Calculated properties

We ran DFT (r2SCAN) on CuAgAu2 in Pmm2 and found that its electrons per atom (filled shells, Cu 3d) is 9.8, its band centre from the Fermi level (filled shells, Cu 3d) is -2.30 eV, its electrons per atom (filled shells, Ag 4d) is 9.9, its band centre from the Fermi level (filled shells, Ag 4d) is -4.80 eV, its electrons per atom (filled shells, Au 5d) is 9.8 and its band centre from the Fermi level (filled shells, Au 5d) is -4.52 eV. We ran hybrid DFT (HSE06) on monoclinic PbMoF5 in C2/c, No. 15 and found that its theoretical least direct gap is 3.79 eV.